Simulation summary

reaction Ru(C6H6)* + O* → Ru(cyclo[CCHCHCHCHCH])* + OH* on Ru(10-15) by harmonic transition-state theory on rev-vdW-DF2 (remark: this method missed its lab check on barriers) -> log10 of the forward rate constant in s⁻¹ (200 °C, per site at unit coverages) -5.1, log10 of the forward rate constant in s⁻¹ (300 °C, per site at unit coverages) -2.0, log10 of the forward rate constant in s⁻¹ (400 °C, per site at unit coverages) 0.2, log10 of the backward rate constant in s⁻¹ (300 °C, per site at unit coverages) 1.0